formula & case & method & remark & result \\
\hline
electron-induced heterolysis CuCl(OH) → CuCl⁺ + OH⁻ in the gas phase & - & ωB97M-V//ωB97X-D3(BJ) & not checked against measurements & thermochemical threshold energy at 0 K 10.79 eV \\
wurtzite AlN:La with 8.33% cation substitution and La columns running along the c axis & fully relaxed Al$_{44}$La$_{4}$N$_{48}$ supercell & DFT (PBEsol) & the same calculation in r2SCAN+rVV10 missed its lab check & electromechanical coupling kt² 3.6 % \\
vitreous SiO$_{2}$ & reaction Si-O + NH3 → Si-NH2 + H-O of one molecule with one Si-O bond, for one 1.63 Å Si–O bond chosen for its low-energy transition state, attacked Si coordinated by 4 O, leaving O by 2 Si, Si–O–Si angle 143° & PBE0-D3(BJ) on r2SCAN+rVV10 geometries & the same calculation in r2SCAN+rVV10 missed its lab check on reaction energies; a learned potential made the glass & reaction energy (from the free gas and the empty glass, negative if favourable) -0.42 eV \\
β-phase Si$_{3}$N$_{4}$ (0001) surface functionalized with OH at 6.0 groups/nm² and NH at 6.0 groups/nm² & etch step (*N)2(*NH)SiF + HF(g) + HF(g) → (*N)2SiF2···*NH2 + HF(g) (HF adding across the Si-N back bond (to *NH), with a second HF as the proton's relay), 1.50 nm² surface cell & r2SCAN+rVV10 & the surface is metastable, as it has a lower form & length of the new Si-F bond in the product 1.70 Å; length of the new N-H bond in the product 1.03 Å \\
gas-phase ligand-exchange reaction MoO$_{2}$Br$_{2}$ + SiH$_{2}$I$_{2}$ → MoO$_{2}$BrI + SiH$_{2}$BrI & - & transition-state theory with Eckart tunneling on PW6B95-D3(BJ)//ωB97X-D3(BJ) & not checked against measurements & log10 of the rate constant in cm³ molecule⁻¹ s⁻¹ (100 °C, high-pressure limit) -27.8; log10 of the rate constant in cm³ molecule⁻¹ s⁻¹ (200 °C, high-pressure limit) -25.2; log10 of the rate constant in cm³ molecule⁻¹ s⁻¹ (300 °C, high-pressure limit) -23.5; log10 of the rate constant in cm³ molecule⁻¹ s⁻¹ (400 °C, high-pressure limit) -22.3 \\
NHN* dissociation to NH* + N* at the (110) surface of molybdenum & - & harmonic transition-state theory on r2SCAN+rVV10//rev-vdW-DF2 & the same calculation in rev-vdW-DF2 missed its lab check on barriers & log10 of the forward rate constant in s⁻¹ (200 °C) 9.8; log10 of the forward rate constant in s⁻¹ (300 °C) 10.5; log10 of the forward rate constant in s⁻¹ (400 °C) 10.9; log10 of the backward rate constant in s⁻¹ (300 °C, per site at unit coverages) -10.3 \\
formation of solid CoSi from gaseous Co(CO)$_{4}$ and SiH$_{2}$Cl$_{2}$ with release of 4 CO(g) and 2 HCl(g) & - & optB88-vdW//rev-vdW-DF2 & this method missed its lab check, putting depositions too far uphill & electronic reaction energy 2.80 eV; reaction free energy with each gas at 1 bar (200 °C) 0.17 eV; reaction free energy with each gas at 1 bar (300 °C) -0.33 eV; reaction free energy with each gas at 1 bar (400 °C) -0.83 eV \\
SiCl$_{4}$/fluorinated m-HfO$_{2}$(-111) (18.3 F nm⁻²) & adsorbed without dissociation, 0.76/nm² & r2SCAN+rVV10 & the surface is metastable, as it has a lower form & net Bader charge on the adsorbate 0.04 e; vacuum level shift on adsorption -0.14 eV \\
Cu$_{2}$O(100) with a bridging OH density of 5.6 nm⁻², as a model of the native oxide on Cu & reaction C6H11* + H2O → C6H12O + H* at a full inhibitor layer of 3-hexyne (bound by hexyne + H* → C6H11*; 2.8 per nm²), 1.43 nm² supercell & optB88-vdW//r2SCAN+rVV10 & r2SCAN+rVV10 missed its lab check on layers' densities and losses; a higher saddle may lie on the way & activation barrier (from the adsorbed state) 2.11 eV; transition-state energy (relative to the separated reactants) 1.58 eV \\
the reaction Al(C2H5)Cl2* → AlCl2* + C2H5* on Al-terminated θ-CuAl2(001) & - & optB88-vdW//rev-vdW-DF2 & the same calculation in rev-vdW-DF2 missed its lab check & activation barrier from the adsorbed reactant 0.71 eV; energy of the transition state relative to the gas-phase reactant -1.06 eV \\
gaseous GeMe(NH2)3⁺ & doublet, cation of: triamino(methyl)germane & ωB97X-D3(BJ) & - & Hirshfeld charge on the Ge atom 0.61 e; Hirshfeld charge on the methyl ligand 0.07 e; least positive Hirshfeld charge on one amido ligand -0.01 e; most positive Hirshfeld charge on one amido ligand 0.17 e; Hirshfeld spin population on the Ge atom 0.01; Hirshfeld spin population on the methyl ligand 0.00 \\
carbon outdiffusion at the rhodium (100) surface & areal density 1.7 C atoms/nm², from the strongest binding site no more than 2.15 Å below the surface to the strongest one on it & RPBE + harmonic transition-state theory on rescaled rev-vdW-DF2 geometries and vibrations & - & log10 of the rate constant in s⁻¹ (200 °C) 7.5; log10 of the rate constant in s⁻¹ (300 °C) 8.5; log10 of the rate constant in s⁻¹ (400 °C) 9.2 \\
gaseous Co(OH) & name: hydroxocobalt & ωB97M-V//ωB97X-D3(BJ) & spin-contaminated; not a one-electron transition, so may not be a spectrum's first strong band & Co 3d share of the orbital emptied by vertical ionization 93 %; O 2p share of the orbital emptied by vertical ionization 6 %; root-mean-square radius of the orbital emptied by vertical ionization 0.8 Å \\
gaseous GaF2Cl⁺ & doublet, cation of: chlorodifluorogallium & ωB97X-D3(BJ) & - & zero-point energy 0.140 eV \\
melt-quenched amorphous InGaZnO$_{4}$ (quench rate 3 K/ps) & In atom (bonded to 6 O; 2.68 Å from the defect) at interstitial H (charge -1; as a hydroxyl; nearest metals Zn at 2.4 Å, Ga at 2.5 Å, In at 2.6 Å, In at 2.7 Å and Zn at 3.0 Å) & HSE06 on r2SCAN geometries & such values missed their lab check, which had only other elements; a learned potential made the glass; it may ionize in a larger cell; metals trap two of the electrons, and in HSE06 such forms are almost never as stable as charge +1; includes a lasting rearrangement of the glass & quadrupole coupling C_Q of ¹¹⁵In 132 MHz \\
vacuum-separated Hf$_{0.5}$Zr$_{0.5}$O$_{2}$ (111) slab containing 8 cation planes and constructed from the non-centrosymmetric orthorhombic structure (space group Pca2_1) & polar axis c, Hf and Zr in alternate planes, in-plane lattice relaxed, with areas as cut, bare & r2SCAN+rVV10 & the same calculation in HSE06 missed its lab check; the k-mesh can miss a band edge & ionisation energy (from the bulk band edge, polarization's positive face) 5.64 eV; ionisation energy (from the bulk band edge, polarization's negative face) 8.93 eV \\